First-principles data

the gas-phase dissociation InMe2(OiPr)⁺ → InMe(OiPr)⁺ + CH3 by ωB97M-V//ωB97X-D3(BJ) (remark: not checked against measurements) -> ΔE_diss(0 K) 0.92 eV